DFT results

1. Sr2IrNi3Sn4 in P-4m2, Co substituting for Ni (4-fold site), 1 in 12: r2SCAN+rVV10 electronic DOS in a window of about ±0.4 eV centered on the Fermi energy 0.559 states/eV per atom
2. NbCoGe in F-43m, Zr substituting for Nb, 1 in 8: HSE06 hybrid DFT computed largest eigenvalue gap in the neighborhood of the Fermi level 1.538 eV, computed E$_{gap}$ (HOMO-LUMO) 0.000 eV
3. TaW$_{3}$S$_{7}$Te in P3m1, As at the S position (site 3 of 7), 1 out of 28: rVV10 electronic DOS in a window of about ±0.4 eV centered on the Fermi energy 0.318 states/eV per atom
4. ordered In$_{0.875}$Al$_{0.125}$ in Fm$\bar{3}$m, Tl at the In position (next to 12 In), 1 out of 28: r2SCAN meta-GGA lattice parameter a 9.322 Å, average distance from the dopant site to its 12 nearest neighbors 3.327 Å, change in average atomic volume 0.669 %
5. Pb$_{6}$SnSe$_{4}$Te$_{3}$ in Cm, neutral Te-on-Se antisite (site 2 of 4), 42-atom simulation cell, with respect to the elemental phases: HSE06 hybrid DFT (remark: doubtful: it includes the strain energy of another functional's geometry) E$_{f}$ 0.4 eV
6. Hf$_{9}$In$_{2}$Al in P4/mmm, neutral Al-on-In antisite, calculated in a cell of 24 atoms: optB88-vdW electronic DOS in a window of about ±0.4 eV centered on the Fermi energy 0.853 states/eV per atom
7. Y$_{6}$Ni$_{6}$Al$_{2}$Ga in Immm: PET-OMat-S (machine-learned potential) shear sound speed (polycrystalline) 2.315 km s⁻¹, Debye temperature from elastic constants 291.3 K
8. β-mercury sulfide, Ni at the Hg position, 1 out of 16: r2SCAN meta-GGA (remark: doubtful: the run may have ended in a false, metastable or unconverged electronic or spin state) net μ$_{spin}$ per cell 2.074 μ_B
9. TiRuO$_{3}$ in P2$_{1}$/m: SOGGA (remark: doubtful) average electron effective mass 1.17 m_0
10. ZrTi$_{2}$C$_{3}$ in I4/mmm: r2SCAN meta-GGA lattice parameter a 3.174 Å, lattice parameter c 13.37 Å
11. Au$_{4}$Si, (110) slab, around 8 angstroms thick, outermost gold swapped out for copper: r2SCAN meta-GGA electron affinity (EA) 4.7 eV
12. NbS$_{2}$Br$_{2}$, Te at the Br position in a sheet, 1 out of 12: HSE06 hybrid DFT computed largest eigenvalue gap in the neighborhood of the Fermi level 1.318 eV, computed E$_{gap}$ (HOMO-LUMO) 1.318 eV, net μ$_{spin}$ per cell 1 μ_B, largest on-site spin moment 0.552 μ_B
13. SrCa$_{2}$Ga in P4/mmm: r2SCAN meta-GGA lattice parameter a 3.789 Å, lattice parameter c 10.02 Å, mass density 2.742 g cm⁻³, ⟨d$_{NN}$⟩ 3.349 Å, separation of the closest pair of atoms 3.202 Å
14. Ag$_{6}$Ni$_{2}$RhAu$_{3}$ in Cmmm: AM05 (remark: doubtful: it includes the strain energy of another functional's geometry) ΔE$_{f}$ 0.1 eV per atom
15. MoCo3Si5 in P3m1, (11-20) surface, 7.5 Å film: r2SCAN+rVV10 electronic DOS in a window of about ±0.2 eV centered on the Fermi energy 0.455 states/eV per atom
16. alpha-thorium tetrachloride, (110)-oriented surface, 9.1 Å slab: HISS+SOC computed VBM–CBM gap 6.3 eV